r²SCAN run on Rh (space group Fm-3m), Cl-O pair (Cl on Rh's site and interstitial O), 108-site supercell, 3.10 Å apart, sharing no host neighbours, O beside 4 Rh finished: d_min(O-Rh) = 1.91 Å